Task: estimate the r2SCAN result for cubic TiIrZnAl (space group F-43m) (for T = 600 K).
Answer: 3rd-order/2nd-order force ratio in percent for thermal displacements with classical statistics 20, percentage contribution of four-phonon processes to the scattering of heat-carrying phonons 30 and wave-like tunneling share of κ_L in percent 9

Task: estimate the r2SCAN result for rhombohedral Er4YAl15 (space group R-3m).
Answer: dω/dP of the highest-frequency phonon 5.2 cm-1/GPa, mode Grüneisen parameter γ(ω_max) 1.39, minimum phonon Gruneisen parameter with a low-frequency cutoff of 50 cm-1 1.1 and elastic bulk modulus 82 GPa

Task: estimate the r2SCAN result for SiP2O7 (space group P63/m).
Answer: largest electro-optic tensor element r_ij 0.00 pm/V, maximum n³r 0.00 pm/V and maximum n³r/ε with ε along the applied field 0.00 pm/V

Task: estimate the r2SCAN + SOC result for conduction-band electrons in orthorhombic BCTSe (space group Ama2) (remark: The undoped crystal's own electrons and holes change the coefficient by 10 μV/K or more up to 10¹⁸ per cm³ at 900 K, and the second set's often at heavier doping and lower temperature too. Those values hang on the gap, and on giving electrons and holes the same relaxation time. r2SCAN usually makes a gap too narrow. HSE06 gives these bands a gap of 1.50 eV).
Answer: Seebeck coefficient (1e+18 cm⁻³ doping, 600 K) -458 uV/K, Seebeck coefficient (1e+19 cm⁻³ doping, 600 K) -278 uV/K, Seebeck coefficient (1e+20 cm⁻³ doping, 600 K) -161 uV/K and Seebeck coefficient (1e+21 cm⁻³ doping, 600 K) -51 uV/K